bond-order (force field) run on Zn₂CdTe₃ (C222₁, orthorhombic), +1.5% biaxial strain in the (100) plane finished: cell volume per atom = 29.8 Å³/atom